Formula & Space group & Case & Functional & Remark & Calculated band gap [eV] \\
\hline
La3GaO & P4/mmm, No. 123 & - & PBEsol & - & 0.00 \\
Ru2CoNiGe4 & Cm, No. 8 & - & HSEsol & - & 0.00 \\
LaAgAsF & - & (100) surface slab, thickness: approx. 8 Å, indexing: ordered cell, substitution: Cl for outermost F & r2SCAN & doubtful: so small a gap may close between the k-points & 0.05 \\
ScZrRuIr & F-43m, No. 216 & (110)-oriented surface, 9.1 Å thin film & HSE06 & - & 0.00 \\
TaNiGa & P-62m, No. 189 & (10-10)-oriented surface, 10.9 Å thin film & HSE06 & - & 0.00 \\
ScZrSe & P4/nmm, No. 129 & - & WC & - & 0.00 \\
rock-salt thorium mononitride & - & (001)-oriented surface, 12.8 Å thin film & PBEsol & - & 0.00 \\
MgCd3Zn2S6 & - & (10-10) surface slab, thickness ≈ 12 Å, indexed as {11-20} in the underlying hexagonal cell, Te substituted for the outermost S & HSE06 & - & 3.17 \\
Y2ScIn2 & P4/mbm & - & HSE06 & - & 0.00 \\
Sc5GeSe2S3 & C2/m, No. 12 & - & HSE12s & - & 0.00 \\
neodymium bromide & Cmcm, No. 63 & free-standing 2D crystal, 1-layer & HSE03 & - & 2.49 \\
Hf2Fe2IrRhIn2 & P-4m2, No. 115 & - & r2SCAN & - & 0.00 \\